Computed values

## monoclinic aluminum orthoniobate (space group C2/m), under biaxial strain of -1% in the (001) plane
LDA results
volume: 11.4 Å³ per atom

## 1T-vanadium(IV) telluride (space group P-3m1), applied [1-100]–[11-20] shear of +6.75%
r2SCAN+D3(BJ) results
average nearest-neighbor distance: 2.675 Å
d_min(V–first shell): 2.675 Å
longest V–X distance (X = first-shell neighbor): 2.741 Å

## V3Ta2TiN6 (space group P3m1)
LDA results
density of states N(E) averaged over approximately E_F ± 0.4 eV: 0.362 states/eV per atom

## InScYb2O (space group P4/mmm)
MACE-MPA-0 (machine-learned potential) results
lowest zone-center optical phonon frequency (negative if imaginary): 56.92 cm⁻¹

## Pt2NiGa (space group P4/mmm)
PBEsol+DMFT results
largest persistent d-electron local moment in the paramagnet: 0.353 μB
largest instantaneous d-shell moment m_inst: 1.043 μB
ratio of the quasiparticle effective mass to the band mass: 1.778

## RuMoV2N2 (space group C2)
optPBE-vdW results
density of states N(E) averaged over approximately E_F ± 0.4 eV: 0.699 states/eV per atom

## AlZnBTe4 (space group I-4)
SevenNet-0 (machine-learned potential) results
remark: without LO-TO splitting
highest-frequency Γ mode without LO–TO splitting: 491 cm⁻¹

## SrPbO2 (space group Pmc21)
r2SCAN+rVV10 results
direction-averaged hole mass m_h (harmonic mean): 0.407 m_0
highest Γ-point phonon frequency of the simulation cell: 377.9 cm⁻¹

## AlIrCoTi (space group Pmmm)
OFR2 results
magnetic moment: 0.25 Bohr magnetons per atom

## AlCu2Ir (space group F-43m)
PBEsol results
lowest zone-center optical phonon frequency (negative if imaginary): 145.0 cm⁻¹

## Ga4Se2Te3S (space group P1)
PBEsol results
G_H: 18.52 GPa
polycrystalline Young's modulus (Hill): 45.70 GPa
highest Γ-point phonon frequency of the simulation cell: 301.5 cm⁻¹
mixing enthalpy with respect to Imm2 Ga2SeTe2 and Imm2 Ga2SeS2: 15.83 meV/atom
Poisson's ratio (Voigt–Reuss–Hill average): 0.233
longitudinal sound velocity v_l (polycrystalline): 3.204 km s⁻¹

## ordered In0.625Al0.375P (space group Cm)
MACE-MPA-0 (machine-learned potential) results
G_H: 35.15 GPa
polycrystalline Young's modulus (Hill): 92.01 GPa
Poisson's ratio (Voigt–Reuss–Hill average): 0.309
hardness (Vickers, empirical estimate): 5.307 GPa
longitudinal sound velocity v_l (polycrystalline): 5.734 km s⁻¹
transverse acoustic velocity v_T in polycrystalline form: 3.016 km s⁻¹

## Ba4HfSnO8 (space group Cmmm)
PBEsol results
average electron effective mass: 0.51 m_0

## NaRhGa (space group P4/nmm)
HSE06 results
volume: 21.0 Å³ per atom

## Au4Sc2YLaSi4 (space group C2/m)
r2SCAN results
remark: without LO-TO splitting
highest-frequency Γ mode without LO–TO splitting: 353 cm⁻¹

## AlB2-type vanadium diboride (space group P6/mmm)
PBEsol results
density of states N(E) averaged over approximately E_F ± 0.2 eV: 0.396 states/eV per atom
Fermi velocity averaged over the Fermi surface: 5.007 10⁵ m/s

## ordered GeS0.5Se1.5 (space group Cm)
GW (G0W0@r2SCAN) results
calculated bandgap: 2.76 eV

## Zn3BeS4 (space group P-43m)
PET-OMat-S (machine-learned potential) results
E_f: -0.86 eV per atom

## Sr4SSe3 (space group Pmmm)
PET-MAD-S 1.6 (machine-learned potential) results
elastic-constant Debye temperature T_D: 287.6 K

## Al2NP (space group Pmc21)
HSE06 results
average electron effective mass: 0.26 m_0

## Sn3Cd3S4Se2 (space group P3m1)
HSE12s results
remark: doubtful: so small a gap may close between the k-points
calculated bandgap: 0.03 eV

## Ta2VIr3Rh3Zn3 (space group Imm2)
PBEsol results
B_0: 257 GPa

## Al3W (space group Pm-3m), constrained to the TiAl3 lattice
PBEsol results
remark: without LO-TO splitting
highest-frequency Γ mode without LO–TO splitting: 334 cm⁻¹

## VTaCSe2 (space group P3m1)
rVV10 results
lowest zone-center optical phonon frequency (negative if imaginary): 99.95 cm⁻¹

## K2Rb2OBr2 (space group I4/mmm)
HSE06 results
calculated E_g^dir: 2.144 eV

## ZnAgAu2Sc2Mg2 (space group P-4m2)
rVV10 results
volume: 18.9 Å³ per atom

## Ba2Br5 (space group Ibam), under biaxial strain of -0.75% in the (001) plane
r2SCAN results
lowest zone-center optical phonon frequency (negative if imaginary): 40.96 cm⁻¹

## Zn3CdBe2Te6 (space group P3m1)
PBEsol results
calculated E_g^dir: 1.314 eV

## AuAgF6 (space group R-3)
PBEsol results
lowest zone-center optical phonon frequency (negative if imaginary): 39.53 cm⁻¹

## MnMo2Ti (space group F-43m), constrained to the WMo2Mn lattice
AM05 results
density of states N(E) averaged over approximately E_F ± 0.2 eV: 0.719 states/eV per atom
Fermi velocity averaged over the Fermi surface: 4.048 10⁵ m/s

## Cu3Ag2Ta (space group P4mm)
HSE06 results
B_0: 127 GPa

## zinc silicon nitride (space group I-42d), under biaxial strain of +1% in the (110) plane
PBEsol results
volume: 10.4 Å³ per atom